r2SCAN+rVV10 run on α-cristobalite SiO2(101) with 4.9 F atoms per nm², ligand transfer F* + HfCl4 → Cl* + HfFCl3, which hands Cl to a top Si atom (originally bonded to 3 O and 1 F), 1.63 nm² cell finished: Cl-Si separation at the saddle point (bond formed in the reaction) = 2.26 angstrom, Hf-F separation at the saddle point (bond formed in the reaction) = 2.11 angstrom, r(Hf-Cl) at the TS, bond broken = 2.61 angstrom, r(F-Si) at the TS, bond broken = 1.86 angstrom, minimum possible magnitude of the TS imaginary frequency = 33 cm⁻¹